Simulation summary

Calculations on substitutional As on the Se site in magnesium mercury selenide (Mg2HgSe3) (Cc) with the study of a defect (r2SCAN+rVV10, along one configuration coordinate) yield a Huang–Rhys parameter S of the defect center of 14.9 and an acceptor emission bandwidth at RT of 0.35 eV.
With the study of a defect (r2SCAN, along one configuration coordinate), we obtain for substitutional N on the O site in AgMoO6P (P2_1/c) a Huang–Rhys parameter S of the defect center of 10.8 and an acceptor emission bandwidth at RT of 0.567 eV.
Calculations on substitutional C on the N site in AsN3Th3 (R-3) with the study of a defect (r2SCAN+rVV10, along one configuration coordinate) yield a Huang–Rhys parameter S of the defect center of 7.2 and an acceptor emission bandwidth at RT of 0.262 eV.
With the study of a defect (r2SCAN, along one configuration coordinate), we obtain for substitutional N on the O site in α-Al2O3 a Huang–Rhys parameter S of the defect center of 16.8 and an acceptor emission bandwidth at RT of 0.825 eV.
Calculations on substitutional N on the O site in Cu2GeO3 (Cc) with the study of a defect (r2SCAN, along one configuration coordinate) yield a Huang–Rhys parameter S of the defect center of 9.9 and an acceptor emission bandwidth at RT of 0.28 eV.
With the study of a defect (r2SCAN, along one configuration coordinate), we obtain for B on Si's site in CaSiN2 (Pbca) a Huang–Rhys parameter S of the defect center of 12.4 and an acceptor emission bandwidth at RT of 0.687 eV.